Simulation summary

MgYSn$_{2}$(100) slab [I4/mmm, #139], film thickness 6.8 Å by SCAN+rVV10 → E$_{vac}$ − E$_{F}$ 3.6 eV
MAX-phase V$_{2}$GaC(11-20) slab, film thickness 4.4 Å by r²SCAN+SOC → E$_{vac}$ − E$_{F}$ 4.2 eV
Rh$_{3}$Ni(110) slab [Pmmm, #47], film thickness 8.6 Å by HSEsol → E$_{vac}$ − E$_{F}$ 5.2 eV
Ba$_{5}$CaMg$_{4}$(110) slab [P4/mmm, #123], film thickness 12.2 Å by AM05 → E$_{vac}$ − E$_{F}$ 1.0 eV